First-principles data

r2SCAN run on Ir₃RuSe₈ (R3̄) finished: density of states within about 0.4 eV of the Fermi level = 0.652 states/eV per atom
HSE06 run on KLuO₂ (P6₃/mmc), at p = 10 GPa finished: volume = 14.1 Å³/atom